Simulation summary

Ti6W5Al (space group Immm, #71), uniaxial strain ε = -1.5% along [100] by DFT (PBEsol) => calculated Eg 0.00 eV
ordered Hf0.5Zr0.5B2 (space group P6/mmm, #191) by HISS => calculated Eg 0.00 eV